Calculations on a monoclinic Ge₃AsP₂(20-1) slab in C2/m with r2SCAN+D4 yield an ionization potential (IP) of 5.34 eV. Calculations on orthorhombic Ni₅Al₆ in Immm with r2SCAN yield an enthalpy of formation of -0.64 eV per atom.